Calculated properties

Sc2Mn4Ni3C3 (space group C2/c); r²SCAN; number of 2p electrons per carbon atom in filled states 3.4; occupied C 2p band center relative to the Fermi level -4.40 eV